Calculated properties

Calculations on O-site C complexed with Hf-site Sc in monoclinic HfO2 (charge 0, at a 3-fold site of O, C1 symmetry, local vibrational mode: the only one, mainly a stretch of O-C) with RPBE at r2SCAN's lattice (remark: its lab check passed, but had no case like this) yield a harmonic wavenumber of 1044 1/cm.
Calculations on the band of the symmetric Ga-C stretch of CH3 bonded to Ga (one mode per cell) at the reacting site before the step O-GaMe2* + H2O → O-GaMe(OH)* + CH4 (earlier: GaMe3 binds at O-H and loses Me as CH4) on amorphous InGaZnO4 with 6.9 OH/nm² (simulation cell of 1.2 nm²) with r2SCAN+rVV10 (remark: such values missed their lab check in r2SCAN+rVV10; one small patch, and a learned potential made the glass) yield a harmonic wavenumber of 536 1/cm and a harmonic frequency ω of the deuterated analog (D for H) of 485 1/cm.
With rev-vdW-DF2, we obtain for the band of the antisymmetric N-H stretch of weakly hydrogen-bonded NH2 bonded to Si (3 modes per cell) at the reacting site before the step N-H* + Mo(NtBu)2(NMe2)2 → N-Mo(NtBu)2(NMe2)* + HNMe2 on β-Si3N4(0001) covered with NH2 (6.0 nm⁻²) and NH (6.0 nm⁻²) (simulation cell of 1.5 nm²) (remark: such values missed their lab check in r2SCAN+rVV10) an intensity-weighted average harmonic wavenumber of 3491 1/cm.
With GGA-PBEsol, we obtain for the band of the in-plane vibration of H bonded to three Rh (the lower in wavenumber of 2 such; one mode per cell) at the reacting site after the step H2O → OH* + H* (H2O dissociates at a bond to H) on pristine Rh(111) slab (simulation cell of 1.0 nm²) (remark: such values missed their lab check in r2SCAN+rVV10; the product may have lower forms) a harmonic wavenumber of 780 1/cm.